DFT results

r2SCAN meta-GGA run on NaOsF6 (Fm-3m) finished: ΔHf = -2.35 eV/atom
r2SCAN meta-GGA run on MoCr3 (Fm-3m) finished: ΔHf = 0.09 eV/atom
r2SCAN meta-GGA run on KBiTeO6 (P312) finished: ΔHf = -1.21 eV/atom
r2SCAN meta-GGA run on Sc4CoRu (P4/mmm) finished: ΔHf = -0.36 eV/atom